With SCAN, we obtain for Te substituting for Se in Cu3Se2 (Cm) (1 in 12) (remark: doubtful) an electronic density of states near the Fermi level (within about 0.4 eV) of 0.563 states/eV per atom.

With PBE, we obtain for tin-site phosphorus in ordered Ge₀.₈₇₅Sn₀.₁₂₅ (P3m1, No. 156) (1 out of 4) (remark: doubtful: it includes the strain energy of another functional's geometry) a substitution energy E_sub of 0.13 eV.